Computed values

When Al at the Zn position neighboring Ag at the Zn position (Al(Zn)–Ag(Zn)) in zinc oxide (charge +1, spin 1/2, about C1 symmetry, nucleus: Zn with 4 O at 1.96 to 1.98 Å, 3.15 Å from the atom with the most spin) is calculated with PBEsol on HSE06 geometries (remark: the isotropic part lacks core polarization), the isotropic ⁶⁷Zn hyperfine coupling a is -4.97 MHz and the axial ⁶⁷Zn hyperfine coupling b (A∥ = a + 2b) is -1.94 MHz.